When Sc3Ni8Pt in R3m is calculated with DFT (r2SCAN), the magnetisation is 0.12 T and the spin polarisation at Fermi level is -38 %.

When Sr₃GaAlSi₂ in Imm2 is calculated with DFT (r2SCAN), the states at the Fermi level per eV per atom of its element (Sr 4d) is 0.36, the states at the Fermi level per eV per atom of its element (Ga 4s) is 0.037, the states at the Fermi level per eV per atom of its element (Ga 4p) is 0.21, the states at the Fermi level per eV per atom of its element (Al 3p) is 0.20 and the states at the Fermi level per eV per atom of its element (Si 3p) is 0.14.